Simulation summary

amorphous InGaO_x (In/Ga = 1/1), Ga atom (bonded to 6 O; 3.48 Å from the defect) at interstitial H (charge -1; as H on metal; nearest metals In at 1.8 Å, In at 2.1 Å, In at 3.1 Å, Ga at 3.3 Å and Ga at 3.3 Å) by r2SCAN meta-GGA (remark: not checked against measurements; a learned potential made the glass; usually not the lowest form at this charge; includes a lasting rearrangement of the glass; without the cell's charged background, about 0.2 eV higher per unit of positive charge; with the core hole its sign may differ) → initial-state Ga 1s core-level binding energy shift relative to the Ga average in the defect-free film -0.27 eV, change in the atom's initial-state Ga 1s binding energy on introducing the defect 0.19 eV
amorphous indium gallium zinc oxide with an atomic ratio of In:Ga:Zn = 1:4:1, Ga atom (bonded to 4 O; 3.81 Å from the defect) at an O vacancy (charge +2; the missing O was bonded to 1 In, 2 Ga and 1 Zn; nearest metals In at 2.4 Å, Ga at 2.5 Å, Zn at 2.7 Å, Ga at 2.8 Å and Zn at 3.2 Å) by r2SCAN meta-GGA (remark: not checked against measurements; a learned potential made the glass; includes a lasting rearrangement of the glass; without the cell's charged background, about 0.2 eV higher per unit of positive charge; with the core hole its sign may differ) → initial-state Ga 1s core-level binding energy shift relative to the Ga average in the defect-free film -0.27 eV, change in the atom's initial-state Ga 1s binding energy on introducing the defect -0.09 eV
amorphous indium gallium zinc oxide with an atomic ratio of In:Ga:Zn = 1:3:2, Ga atom (bonded to 4 O; 3.78 Å from the defect) at interstitial H (charge -1; as H on metal; nearest metals Zn at 1.6 Å, Ga at 1.9 Å, Ga at 2.7 Å, Zn at 2.7 Å and Zn at 3.6 Å) by r2SCAN meta-GGA (remark: not checked against measurements; a learned potential made the glass; usually not the lowest form at this charge; without the cell's charged background, about 0.2 eV higher per unit of positive charge; with the core hole its sign may differ) → initial-state Ga 1s core-level binding energy shift relative to the Ga average in the defect-free film -0.31 eV, change in the atom's initial-state Ga 1s binding energy on introducing the defect -0.07 eV
amorphous GaZnO_x (Ga/Zn = 5/1), Ga atom (bonded to 4 O; 3.51 Å from the defect) at an O vacancy (charge 0; the missing O was bonded to 3 Ga; nearest metals Ga at 1.5 Å, Ga at 1.8 Å, Ga at 2.4 Å, Zn at 3.2 Å and Ga at 3.5 Å) by r2SCAN meta-GGA (remark: not checked against measurements; a learned potential made the glass; with the core hole its sign may differ) → initial-state Ga 1s core-level binding energy shift relative to the Ga average in the defect-free film 0.16 eV, change in the atom's initial-state Ga 1s binding energy on introducing the defect -0.11 eV
amorphous Ga2O3, Ga atom (bonded to 4 O; 3.01 Å from the defect) at an O vacancy holding one H (charge +1; as H on metal; the missing O was bonded to 3 Ga; nearest metals Ga at 1.7 Å, Ga at 2.1 Å, Ga at 2.3 Å, Ga at 3.3 Å and Ga at 3.3 Å) by r2SCAN meta-GGA (remark: not checked against measurements; a learned potential made the glass; without the cell's charged background, about 0.2 eV higher per unit of positive charge; with the core hole its sign may differ) → initial-state Ga 1s core-level binding energy shift relative to the Ga average in the defect-free film 0.32 eV, change in the atom's initial-state Ga 1s binding energy on introducing the defect -0.10 eV
amorphous GaZnO_x (Ga/Zn = 1/1), Ga atom (neighbours O at 1.83, 1.93, 1.95, 1.95 and 2.12 Å; nearest metal Zn at 3.12 Å), defect-free, melt-quenched sample 3 by r2SCAN meta-GGA (remark: not checked against measurements; a learned potential made the glass) → initial-state Ga 1s core-level binding energy shift relative to the Ga average in the defect-free film -0.15 eV